harmonic transition-state theory on RPBE//rev-vdW-DF2 run on elementary step CH3CH2OH* ⟶ CH3CHOH* + H* on a Ru(0001) surface precovered with 2,3-dimethylbutadiene at 1.3 nm⁻², 1.59 nm² cell, dmbd: 2,3-dimethylbutadiene finished: lg(k_rev/s⁻¹) at 300 °C, site-normalised, unit coverages = 7.5
harmonic transition-state theory on RPBE//rev-vdW-DF2 run on *CHCHCHCC + *O → *CCHCHCC + *OH on Ir(100) finished: lg(k_rev/s⁻¹) at 300 °C, site-normalised, unit coverages = 10.1
harmonic transition-state theory on rev-vdW-DF2 run on reaction Al(hfac)(CH3)2* → Al(hfac)(CH3)* + CH3* on Rh(111), hfac: hexafluoroacetylacetonate (remark: this method missed its lab check on barriers) finished: lg(k_rev/s⁻¹) at 300 °C, site-normalised, unit coverages = 7.6
harmonic transition-state theory on optB88-vdW//rev-vdW-DF2 run on OH* dissociation step to H* + O* on NiSi(111), Ni/Si termination, 13.0 O per nm² precoverage, slab cell with a surface area of 1.16 nm² (remark: the same calculation in rev-vdW-DF2 missed its lab check on clean surfaces' barriers; the surface itself rearranges; the layer rearranges into a lower form than its reference; an adsorbed state may be short-lived; the layer has a lower arrangement that the search missed; may include a further rebuilding of the surface; may be too fast, as any rise to the separated fragments isn't counted) finished: lg(k_rev/s⁻¹) at 300 °C, site-normalised, unit coverages = 3.1